{"compound": "a shorted capacitor of wurtzite Al0.86B0.14N (0001) between N-ended TaN(111) electrodes", "system": "8 cation planes thick, ordered alloy with zigzag chains of the rarer cation, rock-salt TaN strained to fit the film, single domain", "method": "PBEsol with a finer k-mesh on r2SCAN+rVV10 geometries", "remark": "the same calculation in HSE06 missed its lab check; an electrode reconstructed; an interface reacted", "φ_Bn at the interface where P points from the electrode into the film [eV]": 2.84, "n-type SBH (polarization into the interface) [eV]": 3.44, "hole Schottky barrier height with polarization pointing away from the interface [eV]": 1.65, "p-type SBH (polarization into the interface) [eV]": 1.06}
{"compound": "short-circuited Pd(111)/HfO2(001)/Pd(111) capacitor with a polar Pca2_1 film", "system": "8-cation-layer monodomain film, abrupt interfaces, face-centered cubic palladium strained to match, cubic fluorite as the polarization reference", "method": "self-consistent HSE06 on r2SCAN+rVV10 geometries", "remark": "the same calculation in HSE06 missed its lab check; the electrode is strained by up to 5.3%; an electrode reconstructed; a hybrid is unreliable in the metal", "φ_Bn at the interface where P points from the electrode into the film [eV]": 3.20, "n-type SBH (polarization into the interface) [eV]": 3.96, "hole Schottky barrier height with polarization pointing away from the interface [eV]": 2.97, "p-type SBH (polarization into the interface) [eV]": 2.21}
{"compound": "a shorted capacitor of wurtzite Al0.67Sc0.33N (0001) between Mo(110) electrodes", "system": "8 cation planes thick, ordered alloy with zigzag chains of the rarer cation, bcc Mo strained to fit the film, single domain, with Ga in place of all the outermost cations at its top interface, polarized away from the top interface", "method": "PBEsol on r2SCAN+rVV10 geometries", "remark": "the same calculation in HSE06 missed its lab check; an interface reacted", "φ_Bn at the interface where P points from the electrode into the film [eV]": 0.44, "n-type SBH (polarization into the interface) [eV]": 1.23, "hole Schottky barrier height with polarization pointing away from the interface [eV]": 2.52, "p-type SBH (polarization into the interface) [eV]": 1.73}
{"compound": "short-circuited Mo(110)/Hf0.5Zr0.5O2(001)/Mo(110) capacitor with a polar Pca2_1 film", "system": "8 cation planes thick, ordered alloy, bcc Mo strained to fit the film, abrupt single-domain model, polarization counted from cubic fluorite, with Zn in place of all the outermost cations and 1 O removed for each outermost cation at its top interface, polarized toward the top interface", "method": "r2SCAN+rVV10", "remark": "the same calculation in HSE06 missed its lab check; the film became distorted at an interface", "φ_Bn at the interface where P points from the electrode into the film [eV]": 1.63, "n-type SBH (polarization into the interface) [eV]": 1.68, "hole Schottky barrier height with polarization pointing away from the interface [eV]": 2.94, "p-type SBH (polarization into the interface) [eV]": 2.89}
{"compound": "short-circuited Re(0001)/Hf0.5Zr0.5O2(111)/Re(0001) capacitor with a polar Pca2_1 film", "system": "6 cation layers, ordered alloy, hcp Re strained to match the film, abrupt interfaces, single domain, polarization referenced to cubic fluorite", "method": "HSE06 band edges on the r2SCAN+rVV10 line-up", "remark": "this method missed its lab check", "φ_Bn at the interface where P points from the electrode into the film [eV]": 2.07, "n-type SBH (polarization into the interface) [eV]": 2.22, "hole Schottky barrier height with polarization pointing away from the interface [eV]": 3.68, "p-type SBH (polarization into the interface) [eV]": 3.52}
{"compound": "shorted PbZr0.5Ti0.5O3 FeCAP (P4mm phase, (001) orientation) with LaO-terminated LaNiO3(001) on both sides", "system": "17 cation planes, (Zr,Ti)O2 outer planes, ordered alloy, electrodes of cubic perovskite LaNiO3 strained to the film lattice, abrupt interfaces and one polar domain", "method": "spin-polarized r2SCAN+rVV10 on geometries relaxed without spin", "remark": "the same calculation in HSE06 missed its lab check; the electrode is strained by up to 5.1%; sensitive to spin; carriers spilled into the film in r2SCAN+rVV10, so barriers and fields reflect a pinned band edge, not the interface", "φ_Bn at the interface where P points from the electrode into the film [eV]": 1.86, "n-type SBH (polarization into the interface) [eV]": -0.10, "hole Schottky barrier height with polarization pointing away from the interface [eV]": 0.98, "p-type SBH (polarization into the interface) [eV]": 2.94}
{"compound": "orthorhombic (Pca2_1) Hf0.5Zr0.5O2(001) ferroelectric capacitor with O-terminated IrO2(100) electrodes at zero bias", "system": "8 cation planes thick, ordered alloy, rutile IrO2 strained to fit the film, abrupt single-domain model, polarization counted from cubic fluorite, with 1 O added for each outermost cation at its top interface, polarized toward the top interface", "method": "TASK on r2SCAN+rVV10 geometries", "remark": "the same calculation in HSE06 missed its lab check; carriers spilled into the film in r2SCAN+rVV10, so barriers and fields reflect a pinned band edge, not the interface", "φ_Bn at the interface where P points from the electrode into the film [eV]": 4.36, "n-type SBH (polarization into the interface) [eV]": 5.85, "hole Schottky barrier height with polarization pointing away from the interface [eV]": 1.02, "p-type SBH (polarization into the interface) [eV]": -0.46}
{"compound": "shorted MIM capacitor with Ru(0001) electrodes and a tetragonal (P42/nmc) HfO2(100) dielectric", "system": "8 cation planes thick, clamped to the polar phase's lattice, pseudocubic indices, fourfold axis in the plane along the polar phase's long axis, hcp Ru strained to fit the film, abrupt single-domain model", "method": "HSE06 band edges on the r2SCAN+rVV10 line-up", "remark": "this method missed its lab check; the electrode is strained by up to 6.4%; the film's middle turned polar", "n-type Schottky barrier height Φ_Bn (mean of the two interfaces) [eV]": 2.69, "valence band offset to the electrode Fermi level, averaged over both interfaces [eV]": 3.35}
{"compound": "(0001)-oriented wurtzite Ga0.67Sc0.33N between shorted (111)-oriented gold electrodes", "system": "single-domain film of 8 cation layers, minority cations ordered in zigzag chains, sharp interfaces, fcc Au electrodes strained to the film lattice", "method": "RPBE on r2SCAN+rVV10 geometries", "remark": "the same calculation in HSE06 missed its lab check", "φ_Bn at the interface where P points from the electrode into the film [eV]": 2.13, "n-type SBH (polarization into the interface) [eV]": 1.61, "hole Schottky barrier height with polarization pointing away from the interface [eV]": 1.02, "p-type SBH (polarization into the interface) [eV]": 1.54}
{"compound": "orthorhombic (Pca2_1) Hf0.5Zr0.5O2(001) ferroelectric capacitor with O-terminated RuO2(100) electrodes at zero bias", "system": "8 cation planes thick, ordered alloy, rutile RuO2 strained to fit the film, abrupt single-domain model, polarization counted from cubic fluorite, with 1/2 O removed and 1/2 N added for each outermost cation at its top interface, polarized toward the top interface", "method": "LDA on r2SCAN+rVV10 geometries", "remark": "the same calculation in HSE06 missed its lab check; an electrode reconstructed; the film became distorted at an interface", "φ_Bn at the interface where P points from the electrode into the film [eV]": 3.25, "n-type SBH (polarization into the interface) [eV]": 1.59, "hole Schottky barrier height with polarization pointing away from the interface [eV]": 0.74, "p-type SBH (polarization into the interface) [eV]": 2.40}
{"compound": "short-circuited W(110)/HfO2(001)/W(110) capacitor with a polar Pca2_1 film", "system": "8 cation planes thick, bcc W strained to fit the film, abrupt single-domain model, polarization counted from cubic fluorite, with 1 O added for each outermost cation at its top interface, polarized away from the top interface", "method": "r2SCAN+rVV10", "remark": "the same calculation in HSE06 missed its lab check", "φ_Bn at the interface where P points from the electrode into the film [eV]": 2.14, "n-type SBH (polarization into the interface) [eV]": 2.33, "hole Schottky barrier height with polarization pointing away from the interface [eV]": 2.83, "p-type SBH (polarization into the interface) [eV]": 2.64}
{"compound": "RuAl(001)/KNbO3(001)/RuAl(001) capacitor (P4mm film, Ru-terminated electrodes) under short-circuit boundary conditions", "system": "16-cation-plane film, NbO2-terminated at the bottom and KO-terminated at the top, RuAl (CsCl type) strained to the film in-plane lattice, sharp interfaces, single domain, polarization down, away from the top electrode", "method": "r2SCAN+rVV10", "remark": "the same calculation in HSE06 missed its lab check; the electrode is strained by up to 5.8%; sensitive to the k-mesh; carriers spilled into the film in r2SCAN+rVV10, so barriers and fields reflect a pinned band edge, not the interface", "φ_Bn at the interface where P points from the electrode into the film [eV]": 0.13, "n-type SBH (polarization into the interface) [eV]": -0.38, "hole Schottky barrier height with polarization pointing away from the interface [eV]": 1.85, "p-type SBH (polarization into the interface) [eV]": 2.36}
{"compound": "a shorted capacitor of tetragonal (P4mm) PbTiO3 (001) between O-ended IrO2(110) electrodes", "system": "11 cation planes thick, ending in PbO, rutile IrO2 strained to fit the film, single domain", "method": "TASK on r2SCAN+rVV10 geometries", "remark": "the same calculation in HSE06 missed its lab check; an electrode reconstructed; an interface reacted", "φ_Bn at the interface where P points from the electrode into the film [eV]": 1.69, "n-type SBH (polarization into the interface) [eV]": 1.17, "hole Schottky barrier height with polarization pointing away from the interface [eV]": 0.84, "p-type SBH (polarization into the interface) [eV]": 1.37}
{"compound": "orthorhombic (Pca2_1) ZrO2(001) ferroelectric capacitor with Ti-terminated TiN(111) electrodes at zero bias", "system": "8 cation planes thick, rock-salt TiN strained to fit the film, abrupt single-domain model, polarization counted from cubic fluorite, with 1/2 H added for each outermost cation at its top interface, polarized toward the top interface", "method": "RPBE on r2SCAN+rVV10 geometries", "remark": "the same calculation in HSE06 missed its lab check", "φ_Bn at the interface where P points from the electrode into the film [eV]": 0.80, "n-type SBH (polarization into the interface) [eV]": 0.55, "hole Schottky barrier height with polarization pointing away from the interface [eV]": 3.16, "p-type SBH (polarization into the interface) [eV]": 3.40}
{"compound": "short-circuited Ru(0001)/Hf0.5Zr0.5O2(111)/Ru(0001) capacitor with a polar Pca2_1 film", "system": "6 cation planes thick, ordered alloy, hcp Ru strained to fit the film, abrupt single-domain model, polarization counted from cubic fluorite, with Zr in place of all the outermost cations at its top interface, polarized toward the top interface", "method": "RPBE on r2SCAN+rVV10 geometries", "remark": "the same calculation in HSE06 missed its lab check", "φ_Bn at the interface where P points from the electrode into the film [eV]": 1.63, "n-type SBH (polarization into the interface) [eV]": 1.89, "hole Schottky barrier height with polarization pointing away from the interface [eV]": 2.50, "p-type SBH (polarization into the interface) [eV]": 2.24}
{"compound": "wurtzite Ga0.67Sc0.33N(0001) capacitor with Ti-terminated TiB2(0001) electrodes under short-circuit boundary conditions", "system": "thickness 8 cation planes, zigzag-chain ordered alloy (minority cation), AlB2-type TiB2 electrodes strained to the film's lattice, monodomain", "method": "PBEsol with a finer k-mesh on r2SCAN+rVV10 geometries", "remark": "the same calculation in HSE06 missed its lab check; the electrode is strained by up to 5.3%; an interface reacted; rough, as the potential in the film isn't linear", "φ_Bn at the interface where P points from the electrode into the film [eV]": 0.66, "n-type SBH (polarization into the interface) [eV]": 1.04, "hole Schottky barrier height with polarization pointing away from the interface [eV]": 2.33, "p-type SBH (polarization into the interface) [eV]": 1.96}
{"compound": "a shorted capacitor of wurtzite Al0.67Sc0.33N (0001) between Pt(111) electrodes", "system": "8 cation planes thick, ordered alloy with zigzag chains of the rarer cation, fcc Pt strained to fit the film, abrupt single-domain model, with Ta in place of the metal of the electrode's first plane at its top interface, polarized away from the top interface", "method": "RPBE on r2SCAN+rVV10 geometries", "remark": "the same calculation in HSE06 missed its lab check; an electrode reconstructed", "φ_Bn at the interface where P points from the electrode into the film [eV]": 0.68, "n-type SBH (polarization into the interface) [eV]": 2.04, "hole Schottky barrier height with polarization pointing away from the interface [eV]": 2.38, "p-type SBH (polarization into the interface) [eV]": 1.02}
{"compound": "MFM capacitor at 0 V (ferroelectric: tetragonal P4mm PbTiO3 (001), both electrodes: Al (001))", "system": "16-cation-plane film, TiO2-terminated at the bottom and PbO-terminated at the top, Al (fcc) strained to the film in-plane lattice, sharp interfaces, single domain, polarization up, toward the top electrode", "method": "TASK on r2SCAN+rVV10 geometries", "remark": "the same calculation in HSE06 missed its lab check; carriers spilled into the film in r2SCAN+rVV10, so barriers and fields reflect a pinned band edge, not the interface", "φ_Bn at the interface where P points from the electrode into the film [eV]": -0.21, "n-type SBH (polarization into the interface) [eV]": 0.40, "hole Schottky barrier height with polarization pointing away from the interface [eV]": 2.78, "p-type SBH (polarization into the interface) [eV]": 2.17}
{"compound": "wurtzite Al0.75Y0.25N(0001) capacitor with B-terminated ZrB2(0001) electrodes under short-circuit boundary conditions", "system": "abrupt-interface single-domain slab with 8 cation planes, minority cations forming ordered zigzag chains, film lattice imposed in plane on AlB2-type ZrB2", "method": "r2SCAN+rVV10", "remark": "the same calculation in HSE06 missed its lab check; the electrode is strained by up to 5.6%", "φ_Bn at the interface where P points from the electrode into the film [eV]": 1.01, "n-type SBH (polarization into the interface) [eV]": 2.06, "hole Schottky barrier height with polarization pointing away from the interface [eV]": 2.27, "p-type SBH (polarization into the interface) [eV]": 1.22}
{"compound": "orthorhombic (Pca2_1) Hf0.5Zr0.5O2(001) ferroelectric capacitor with Ti-terminated TiN(111) electrodes at zero bias", "system": "8 cation planes thick, ordered alloy, rock-salt TiN strained to fit the film, single domain, polarization counted from cubic fluorite, with Sn in place of all the outermost cations at its top interface, polarized toward the top interface", "method": "r2SCAN+rVV10", "remark": "the same calculation in HSE06 missed its lab check; an interface reacted", "φ_Bn at the interface where P points from the electrode into the film [eV]": 1.03, "n-type SBH (polarization into the interface) [eV]": 1.76, "hole Schottky barrier height with polarization pointing away from the interface [eV]": 3.62, "p-type SBH (polarization into the interface) [eV]": 2.89}
{"compound": "a shorted capacitor of tetragonal (P42/nmc) ZrO2 (100) between Ir(110) electrodes", "system": "8 cation planes thick, clamped to the polar phase's lattice, pseudocubic indices, fourfold axis in the plane along the polar phase's long axis, fcc Ir strained to fit the film, abrupt single-domain model", "method": "PBEsol on r2SCAN+rVV10 geometries", "remark": "the same calculation in HSE06 missed its lab check", "n-type Schottky barrier height Φ_Bn (mean of the two interfaces) [eV]": 1.59, "valence band offset to the electrode Fermi level, averaged over both interfaces [eV]": 2.45}
{"compound": "shorted capacitor of polar (Pca21) Hf0.5Zr0.5O2 (001) on Ti-ended TiN(111) and under Ta(110)", "system": "8 cation planes thick, ordered alloy, rock-salt TiN and bcc Ta strained to fit the film, abrupt single-domain model, polarization counted from cubic fluorite, polarized away from the top interface", "method": "r2SCAN+rVV10", "remark": "the same calculation in HSE06 missed its lab check; the film became distorted at an interface", "φ_Bn at the interface where P points from the electrode into the film [eV]": 1.05, "n-type SBH (polarization into the interface) [eV]": 0.40, "hole Schottky barrier height with polarization pointing away from the interface [eV]": 3.53, "p-type SBH (polarization into the interface) [eV]": 4.18}
{"compound": "a shorted capacitor of tetragonal (P4mm) KNbO3 (001) between Ag(001) electrodes", "system": "17 cation planes thick, ending in NbO2, fcc Ag strained to fit the film, started as one domain, polarity named as it started", "method": "TASK on r2SCAN+rVV10 geometries", "remark": "the same calculation in HSE06 missed its lab check; the film split into two opposed domains, so its polarization and field are only means; sensitive to the k-mesh; carriers spilled into the film in r2SCAN+rVV10, so barriers and fields reflect a pinned band edge, not the interface; rough, as the potential in the film isn't linear", "φ_Bn at the interface where P points from the electrode into the film [eV]": -0.45, "n-type SBH (polarization into the interface) [eV]": -0.40, "hole Schottky barrier height with polarization pointing away from the interface [eV]": 2.85, "p-type SBH (polarization into the interface) [eV]": 2.80}
{"compound": "MFM capacitor at 0 V (ferroelectric: tetragonal P4mm BaTiO3 (001), both electrodes: Pt (001))", "system": "17 cation planes, terminated by BaO, fcc Pt lattice-matched to the film, abrupt interfaces, single-domain polarization, all outermost cations at the top interface substituted by Pb, downward polarization (away from the top)", "method": "PBEsol on r2SCAN+rVV10 geometries", "remark": "the same calculation in HSE06 missed its lab check", "φ_Bn at the interface where P points from the electrode into the film [eV]": 0.67, "n-type SBH (polarization into the interface) [eV]": 0.94, "hole Schottky barrier height with polarization pointing away from the interface [eV]": 1.16, "p-type SBH (polarization into the interface) [eV]": 0.89}